Simulation summary

ordered NiGe0.5Si0.5 (100) [P21], 9.3 Å film by DFT-PBEsol -> vacuum work function 4.66 eV
Ru2FeSn [Fm-3m], (110) surface, 8.7 Å film by DFT-PBE -> vacuum work function 4.54 eV